DFT results

According to harmonic transition-state theory on rev-vdW-DF2, NH$_3$* → NH$_2$* + H* on Rh(111) precovered with 3.0 PF$_3$/nm² (A = 1.01 nm²) (remark: this method missed its lab check on clean surfaces' barriers) has a log₁₀ of the forward rate constant k$_f$ (s⁻¹) at 200 °C of -1.0, a log₁₀ of the forward rate constant k$_f$ (s⁻¹) at 300 °C of 1.3, a log₁₀ of the forward rate constant k$_f$ (s⁻¹) at 400 °C of 3.0 and a base-10 logarithm of the per-site reverse rate constant in s⁻¹ at 300 °C and unit coverages of 2.9.
According to harmonic transition-state theory on r²SCAN+rVV10//rev-vdW-DF2, the CCHCHCHC* fragmentation step giving CHCHC* + CHC* on an Ir(100) slab (remark: the same calculation in rev-vdW-DF2 missed its lab check on barriers) has a log₁₀ of the forward rate constant k$_f$ (s⁻¹) at 200 °C of 0.6, a log₁₀ of the forward rate constant k$_f$ (s⁻¹) at 300 °C of 2.8, a log₁₀ of the forward rate constant k$_f$ (s⁻¹) at 400 °C of 4.4 and a base-10 logarithm of the per-site reverse rate constant in s⁻¹ at 300 °C and unit coverages of 1.1.
At the harmonic transition-state theory on RPBE//rev-vdW-DF2 level, the reaction of adsorbed (CH$_3$)$_3$CNH$_2$ with adsorbed O to give adsorbed (CH$_3$)$_3$CNH and adsorbed OH on Mo(110) pre-covered with 10.7 O atoms per nm² (A = 1.12 nm²) (remark: the layer has a lower arrangement that the search missed; the layer rearranges into a higher form than its reference, and a lower one may exist; may be too fast, as any rise to the separated fragments isn't counted) shows a lg(k$_f$/s⁻¹) at 200 °C, site-normalised, unit coverages of -0.8, a lg(k$_f$/s⁻¹) at 300 °C, site-normalised, unit coverages of 1.5 and a lg(k$_f$/s⁻¹) at 400 °C, site-normalised, unit coverages of 3.2.
According to harmonic transition-state theory on rev-vdW-DF2, the reaction Ru(C2H5)Cp(CO)2* → Ru(C2H5)(CO)2* + (Cp)* on Ru(10-15) precovered with 4.1 C2H5 per nm² (A = 1.69 nm²) (remark: this method missed its lab check on clean surfaces' barriers; the barrier may be far too high, as the path may not begin at the reactant's lowest pose; the saddle has no imaginary mode on a rigid slab; DFT didn't follow the whole path; may be too fast, as any rise to the separated fragments isn't counted) has a log₁₀ of the forward rate constant k$_f$ (s⁻¹) at 200 °C of 2.2, a log₁₀ of the forward rate constant k$_f$ (s⁻¹) at 300 °C of 4.2 and a log₁₀ of the forward rate constant k$_f$ (s⁻¹) at 400 °C of 5.6.
At the harmonic transition-state theory on rev-vdW-DF2 level, the reaction SiH2Cl2* → SiH2Cl* + Cl* on Si-terminated CoSi2(111) precovered with 1.8 PF3 per nm² (1.12 nm² cell) (remark: this method missed its lab check on clean surfaces' barriers) shows a log₁₀ of the forward rate constant k$_f$ (s⁻¹) at 200 °C of 4.5, a log₁₀ of the forward rate constant k$_f$ (s⁻¹) at 300 °C of 5.8, a log₁₀ of the forward rate constant k$_f$ (s⁻¹) at 400 °C of 6.7, a base-10 logarithm of the per-site reverse rate constant in s⁻¹ at 300 °C and unit coverages of 1.3 and a log10 of the reactive uptake coefficient at 300 °C, excluding site blocking by the layer of -6.5.